| formula | space group | functional | remark | result |
|---|---|---|---|---|
| AlCuRh₂ | P2/m | LAK | doubtful | mean Fermi velocity 4.411 10⁵ m/s |
| AlCuPtRu | F4̄3m | WC | - | mean Fermi velocity 2.411 10⁵ m/s; spin polarisation near the Fermi level -12.45 % |